## SrPbSe2 (R-3m), (11-20) surface, 6.5 Å film
r2SCAN results
CBM depth below vacuum: 3.29 eV

## NaLiZnSe2 (C2/m)
HSE12+SOC results
calculated direct band gap: 2.977 eV